First-principles data

HfZrS3Te in Cm, +0.75% biaxial strain in the (100) plane by rVV10 → lowest q = 0 optical phonon frequency ν_opt (minus sign if imaginary) 57.78 1/cm
LaHf2CoIr in Cmcm by BEEF-vdW → near-Fermi-level density of states (DOS, window half-width ≈ 0.2 eV) 0.890 states/eV per atom
intermetallic PdAuAgIn in Pmmm, on the lattice of PdAuCuIn by DFT-PBEsol → λ 0.234, electron mean free path at 300 K 18.34 nm
Sr3SeTe2 in P-3m1 by MACE-MPA-0 (machine-learned potential) → Hill-averaged shear modulus G_H 22.14 GPa, Hill-averaged Young's modulus 54.81 GPa, C11 62.31 GPa, C12 18.56 GPa, C13 23.62 GPa, C33 57.49 GPa
InZnGa6 in P4/mmm by r2SCAN+D3(BJ) (remark: doubtful: it includes the strain energy of another functional's geometry) → E_form 0.13 eV per atom
intermetallic Pt2AuMg3 in P4/mmm, at 3 GPa by DFT (r2SCAN) → near-Fermi-level density of states (DOS, window half-width ≈ 0.2 eV) 0.226 states/eV per atom
F1 Gd1 Se1 in P4/nmm by DFT (r2SCAN) → hole effective mass (harmonic mean over directions) 0.413 mₑ, Hill-averaged shear modulus G_H 50.85 GPa, Hill-averaged Young's modulus 130.0 GPa, C11 162.5 GPa, C12 69.48 GPa, C13 70.59 GPa
Pb1 Po1 in F-43m by DFT-PBEsol (remark: without LO-TO splitting) → highest phonon wavenumber at q = 0 (without LO–TO splitting) 91 1/cm